First-principles data

Compound; Space group; Method; Effective mass of electrons [m_0]
cubic Lu2MgO4; Fd-3m; AM05; 0.40
orthorhombic ordered KCl0.2I0.8; Immm; r2SCAN; 0.36
SrGa2S4; I422; r²SCAN+D3(BJ)-ATM; 0.43
tetragonal ZnBeS2; P-4m2; WC; 0.41
orthorhombic NbRb3O4; Imm2; LDA; 0.53
Sr3SbBr3; Pm-3m; TASK; 0.44
monoclinic ordered Ge0.5Sn0.5Te0.25S0.25Se0.5; Cm; TASK; 0.23
monoclinic ordered K3CuI0.5Br1.5; C2; PBEsol; 0.86
Y2ScInN4; P4mm; PBEsol; 0.21
orthorhombic Al2S2Se; Immm; mTASK; 0.48
orthorhombic ordered Rb0.5Li0.5NaSe0.5S0.5; Imm2; HSE06; 0.31
tetragonal Cs2SeI4; I4/mmm; SCAN+rVV10; 0.52